Simulation summary

Crystal; Space group; Case; Theory; Remark; Result
La6CN2O3; C2/m; neutral La vacancy (next to 2 C, 1 N and 3 O), 36-atom cell; GGA-PBEsol; -; N(E) within ~0.4 eV of EF 0.261 states/eV per atom
orthorhombic ordered Mg0.5Hg0.5S(010); Pmc21; 7.0 Å film; HSE06; -; computed Eg^dir 2.706 eV
tetragonal CuTlF3(100); I4/mcm; 11.9 Å film; r²SCAN+rVV10+SOC; -; vacuum work function 6.32 eV
RbBi2; Fd-3m; neutral Ar interstitial, 24-atom cell; GGA-PBEsol; doubtful: the k-mesh, or the interpolation on it, may be too coarse; N(E) within ~0.4 eV of EF 0.316 states/eV per atom
TiMoS2Se2; P3m1; neutral F interstitial, 24-atom cell, from the pure elements; r²SCAN+D3(BJ); doubtful: the cell, or its vacuum, may be too small for this result; formation energy -2.50 eV
orthorhombic BiSr5As2; Fmmm; Si_As defect, 1 in 8; r²SCAN; -; "a-axis length 12.15 Å; unit-cell edge length b 12.21 Å; unit cell dimension c 14.88 Å; average nearest-neighbor distance at the 8-coordinate dopant site 3.211 Å; volume change per atom 0.256 %"
monoclinic La4SiAs2Se; P2/m; Bi_Si defect, 1 in 4; HSE06; doubtful: the average over energy may be far from the value at the Fermi level itself, and can even change the other way; N(E) within ~0.4 eV of EF 0.160 states/eV per atom
monoclinic HfIn2Cl2Br4(001); C2/m; 11.9 Å film; HSE06; -; E_vac − E_VBM 7.00 eV
cubic Hg3S2F2; I213; O_F defect, 12.5% O; GGA-PBEsol; -; "net spin magnetisation per cell 1 Bohr magnetons; largest single-site spin moment (m_max) 0.456 Bohr magnetons"
tetragonal Cu2AgNi; P4/mmm; Al_Ni defect, 1 in 8; r²SCAN+rVV10; -; substitutional energy -1.34 eV
rhombohedral Zn2HgBeS4; R3m; -; MACE-MPA-0 (machine-learned potential); -; lowest zone-centre optic mode frequency (negative when imaginary) 33.97 cm^-1
SrGaTaO5; C2/c; -; HSE06; -; "a-axis length 6.959 Å; unit-cell edge length b 9.241 Å; unit cell dimension c 7.507 Å; mass per unit volume 6.323 g/cm^3; average nearest-neighbor distance ⟨dNN⟩ 1.952 Å; angle β between the conventional lattice vectors a and c 114.5 degrees"